compound & case & theory & remark & log10 of the uptake rate ratio of Mo(110) to HfO2 at 250 °C \\
\hline
bare Mo(110) versus amorphous HfO2 with 6.7 OH per nm² & initial uptake of MoO2Cl2 after the inhibitor (dimethylamino)trimethylsilane (100 Pa; a full layer wherever it stays), precursor at 10 Pa & transition-state theory on rev-vdW-DF2//r2SCAN+rVV10 (no better than guessing on published processes) & this method missed its lab check on sticking probabilities; first steps on ideal surfaces, not a film's selectivity; one patch of a glass that a learned potential made; this approach missed its lab check on selectivity; uptake on Mo(110) may be too high & 5.0 \\